At the AFQMC level, GaBiO3 [#8] shows a cohesive energy of 4.454 eV/atom.
According to AFQMC, RbSiH3 [P21/m] has a cohesive energy of 2.712 eV/atom.
At the AFQMC level, thallium tetrafluoroaluminate [#123] shows a cohesive energy of 4.776 eV/atom.
At the AFQMC level, rock-salt strontium oxide [#225] shows a cohesive energy of 5.222 eV/atom. Experiment gives it a cohesive energy of 5.2 eV per atom (atomization enthalpy at 298 K, from measured heats, thermochemical cycle).
According to AFQMC, calcium disulfide [#15] has a cohesive energy of 4.173 eV/atom.
At the AFQMC level, delafossite AgAlO2 [R-3m] shows a cohesive energy of 5.181 eV/atom.
At the AFQMC level, strontium peroxide [#136] shows a cohesive energy of 4.412 eV/atom.
According to AFQMC, SnHgS2 [P-3m1] has a cohesive energy of 2.842 eV/atom.
According to AFQMC, SbTeBr [#11] has a cohesive energy of 2.566 eV/atom.
At the AFQMC level, InCsI2 [#166] shows a cohesive energy of 2.695 eV/atom.
According to AFQMC, SrBaPBr [#160] has a cohesive energy of 3.908 eV/atom.
At the AFQMC level, InHCl2 [#166] shows a cohesive energy of 2.595 eV/atom.